{"formula": "CaPb3", "sg": "No. 221", "case": "neutral calcium monovacancy (V_Ca), 32-atom cell, Ca-rich", "xc": "DFT (r2SCAN)", "defect formation energy [eV]": 2.03}
{"formula": "CaCu2In", "sg": "No. 51", "case": "neutral calcium monovacancy (V_Ca), 32-atom cell, from the pure elements", "xc": "MACE-MPA-0 (machine-learned potential)", "defect formation energy [eV]": 2.02}